First-principles data

| compound | space group | theory | remark | E_f [eV atom⁻¹] |
|---|---|---|---|---|
| Sr2AuSb | Fm-3m | DFT (LDA) | - | -0.96 |
| ordered Sr0.5Ca0.5SnTeS | P2/m | DFT-HSE06 | - | -1.05 |
| Ca2PdSi | Amm2 | LAK | - | -0.55 |
| K2SnZn2Te4 | C2/m | DFT-PBEsol | - | -0.60 |
| ScAgCuGa | F-43m | r²SCAN+rVV10 | - | -0.32 |
| D03 Mg3Y | Fm-3m | r²SCAN-L | - | -0.10 |
| Cs2RbKClF3 | Pm | DFT-r2SCAN | - | -2.66 |
| calcium aluminum tantalum oxide Ca2AlTaO6 | Fm-3m | DFT-PBEsol | - | -3.12 |
| ordered BeSe0.75S0.25 | I4mm | r²SCAN+D3(BJ) | - | -0.85 |
| ordered Mg0.6Zn0.4Se | R-3m | SOGGA | - | -0.87 |
| ZrSn3SSe7 | P3m1 | rVV10 | - | -0.57 |
| platinum selenide PtSe | P42/mmc | PET-OMAD-S (machine-learned potential) | - | -0.27 |
| intermetallic Mg2Sc2Cu3Zn | P-4m2 | DFT-PBEsol | - | -0.23 |
| aluminum niobium oxide AlNbO4 | I-4m2 | DFT-HSE06 | - | -2.92 |
| MgPd2In | Fm-3m | DFT-PBEsol | - | -0.67 |
| intermetallic IrCu2Al | I4/mmm | r²SCAN+rVV10 | - | -0.25 |
| YTeBr | P4/nmm | PET-OMat-S+D3(BJ) (machine-learned potential) | - | -1.69 |
| zirconium palladium aluminum germanide Zr3PdAl3Ge2 | P-62m | mBEEF | - | -0.77 |
| Sc4IrPd3 | P4/mmm | DFT-r2SCAN | - | -0.99 |
| zirconium molybdenum tin sulfide ZrMoSn2S8 | C2/m | DFT-PBEsol | - | -0.69 |
| calcium zinc nitride CaZnN | P42/mmc | DFT-HSE06 | - | -0.29 |
| PdIn2 | I4/mcm | DFT-r2SCAN | - | -0.44 |
| calcium gold silicide CaAuSi2 | P63/mmc | DFT-PBEsol | - | -0.34 |
| strontium calcium indium carbide Sr2CaInC | P4/mmm | DFT-r2SCAN | - | 0.04 |
| lithium strontium phosphide LiSrP | P-6m2 | DFT-r2SCAN | - | -1.07 |
| niobium vanadium boride NbVB8 | C2/m | AM05 | doubtful: it includes the strain energy of another functional's geometry | -0.20 |
| ordered Ba2Mg0.5Zn1.5Al | Cm | PET-OMat-S (machine-learned potential) | - | -0.16 |
| Li2MgPbSe4 | I-4 | DFT-HSE06 | - | -0.95 |
| intermetallic ZnTiIrGa | F-43m | DFT (LDA) | - | -0.54 |
| Bi3AlTe6 | R3m | DFT (LDA) | doubtful: it includes the strain energy of another functional's geometry | -0.21 |
| HgGaAsS | R3m | DFT (LDA) | - | -0.35 |
| CaMg2PAs | P3m1 | DFT (LDA) | - | -1.00 |